Calculated properties

tetragonal SiGe₇ in P4̄m2, under uniaxial strain of -3% in the [001] direction by r²SCAN -> volume per atom 22.1 Å^3/atom
orthorhombic ZnCdBeSe₃ in Imm2, under uniaxial strain of -3.6% in the [010] direction by r²SCAN -> volume per atom 22.2 Å^3/atom